With r²SCAN, we obtain for CaB$_{2}$GeO$_{6}$ (space group R$\bar{3}$) a volume of 10.0 Å³/atom. With SevenNet-0+D3(BJ) (machine-learned potential), we obtain for strontium oxide (SrO$_{3}$) (space group Aea2) a volume of 14.5 Å³/atom. With TPSSh, we obtain for hafnium tin oxide (HfSn$_{2}$O$_{6}$) (space group Cm) a theoretical band gap of 3.13 eV. With r²SCAN, we obtain for platinum ruthenium nickel silicide (PtRuNi$_{2}$Si$_{2}$) (space group P4mm) (remark: without LO-TO splitting) a highest zone-center phonon frequency of 437 cm-1. Calculations on the Y-V-Ga compound YV$_{2}$Ga$_{2}$ (space group I4/mmm) (at 5 GPa) with LDA yield a volume of 15.9 Å³/atom. With HSE12s, we obtain for Ti3SnO8 (space group Immm) a highest zone-centre vibration of the computed cell of 839.0 cm⁻¹. Calculations on Cr$_{2}$Fe$_{3}$CoGa$_{2}$C$_{2}$ (space group Fmmm) with r²SCAN yield a mean distance from Fe to its 2 nearest neighbours of 1.902 Å. Calculations on LiCuS (space group F-43m) with SG4 yield a theoretical smallest direct gap of 0.943 eV.